First-principles data

Formula	Symmetry	Case	Functional	Remark	Result
CuPt2S4	P2/m	(001) surface	r2SCAN	may be polar	surface formation energy 0.78 J/m²
Sc3Zn3N	Fd-3m	-	r2SCAN+rVV10	-	bulk modulus 115 GPa
FeMn$_2$	I4/mmm	(001) surface	r2SCAN	-	electron work function 3.78 eV
AgBi$_2$Ni	P$\bar{3}$m1	-	r2SCAN+rVV10	-	ΔE$_f$ 0.04 eV/atom
ordered Ba$_{0.25}$Sr$_{0.75}$ZrO$_3$	Pm	-	the study of doping limits (r2SCAN, against HSE06's band edges)	-	E$_{pin}$(p-type) − E$_{VBM}$ 1.14 eV
Ba$_{15}$GeHf$_{16}$O$_{48}$	R3m	-	PBEsol	-	D$_{calc}$ 8.32 g/cm^3; ΔE vs. competing phases 15 meV atom⁻¹
InNi$_6$Si	P4/mmm	(112) surface	r2SCAN	-	electron work function 4.76 eV
BiKO$_2$	C2/c	(11$\bar{1}$) surface	r2SCAN+rVV10	-	surface formation energy 0.42 J/m²